Task: estimate the r²SCAN result for LiMgPdSn-type CoCrFeGe.
Answer: cell volume per atom 11.4 Å³/atom

Q: What does PBEsol+SOC give for FeLiO3 (R-3)?
A: The net spin moment is 0.00 μB per atom.

Q: What does r²SCAN give for Ba2N4TiZr (P4mm) (+1.2% (001) biaxial strain) (remark: without LO-TO splitting)?
A: The ω_max(Γ) is 786 cm⁻¹.

Task: estimate the HISS+SOC result for SrTiP2O8 (P-3).
Answer: calculated minimum vertical band gap 5.331 eV, arithmetic mean of the Voigt and Reuss shear moduli 29.86 GPa, E_Hill 74.01 GPa, elastic stiffness c11 90.27 GPa, elastic stiffness c12 4.65 GPa and elastic stiffness c13 40.46 GPa

Task: estimate the BEEF-vdW result for AlLa (Pm-3m).
Answer: cell volume per atom 27.6 Å³/atom

Task: estimate the OFR2 result for AlCo3 (Fm-3m).
Answer: DOS near E_F (about ±0.2 eV) 0.932 states/eV per atom, average v_F 2.814 10⁵ m/s, spin polarization P close to the Fermi level -59.75 % and highest spin moment of any atom 1.771 μB

Task: estimate the r2SCAN+SOC result for LuPb (Cmcm).
Answer: cell volume per atom 27.2 Å³/atom

Task: estimate the PET-MAD-S 1.6 (machine-learned potential) result for LiNaTe (F-43m).
Answer: isotropic aggregate V_P 3.455 km s⁻¹, transverse wave speed c_T in a polycrystalline solid 1.847 km s⁻¹ and elastic-constant Debye temperature T_D 203.1 K

Q: What does GLLB-SC give for Br3PSr3 (Pm-3m)?
A: The m_h* (harmonic average over directions) is 0.573 m_e.

Task: estimate the PBEsol+DMFT result for La2NNi2O3 (Fmmm).
Answer: maximum long-time d-shell magnetic moment in the paramagnetic phase 0.341 μB, largest instantaneous d-shell magnetic moment 1.044 μB and quasiparticle mass renormalization 2.017

Q: What does r2SCAN+rVV10 give for Sn3Te4 (R-3m) (remark: without LO-TO splitting)?
A: The ω_max(Γ) is 166 cm⁻¹.

Task: estimate the LDA result for Ni9In2Sb (P-3m1).
Answer: net spin moment 0.00 μB per atom

Q: What does HSE06 give for AsCdPSi (I2_12_12_1)?
A: The calculated minimum vertical band gap is 1.852 eV.

Q: What does HSE06 give for CoIrSi2Sr (I-4m2)?
A: The DOS near E_F (about ±0.2 eV) is 0.207 states/eV per atom, the arithmetic mean of the Voigt and Reuss shear moduli is 80.97 GPa, the E_Hill is 189.0 GPa, the elastic stiffness c11 is 263.8 GPa, the elastic stiffness c12 is 70.65 GPa and the elastic stiffness c13 is 52.38 GPa.

Q: What does r²SCAN give for Ba2O6SnZr (Fm-3m) (remark: doubtful: the cell and its end members may not have kept one structure)?
A: The formation energy referenced to the I4/mcm phases of BaZrO3 and BaSnO3 is -25.27 meV per atom.

Q: What does HSE06 give for C4Cd3N8Zn (R-3m)?
A: The calculated bandgap energy is 3.38 eV.

Task: estimate the HSE06 result for AgHf2Mo (P4/mmm) (remark: without LO-TO splitting).
Answer: ω_max(Γ) 207 cm⁻¹

Q: What does optPBE-vdW give for MgScZr (P3m1)?
A: The bulk resistivity × MFP, c direction is 22.64 10⁻¹⁶ Ω m².

Q: What does PBEsol+DMFT give for VW (Fd-3m) (2:2 superlattice)?
A: The calculated bandgap energy is 0.00 eV.

Task: estimate the r2SCAN+D3(BJ) result for PtS6SnTi (R3) (+2.4% biaxial strain parallel to (0001), zero out-of-plane strain).
Answer: ⟨σ_∥⟩ (tension positive) 3.591 GPa

Q: What does rVV10 give for WF5 (C2/c) (+2.4% biaxial strain in the (001) plane, other dimensions held)?
A: The calculated bandgap energy is 0.00 eV.

Q: What does r²SCAN give for Hf3ZrZn2In2 (I4mm)?
A: The calculated bandgap energy is 0.00 eV.

Q: What does SCAN+rVV10 give for B3Rh2 (P6_3/mmc)?
A: The ΔH_f is -0.17 eV per atom.

Q: What does AM05 give for AlO4W (Cmmm) (remark: doubtful)?
A: The DOS near E_F (about ±0.4 eV) is 0.184 states/eV per atom.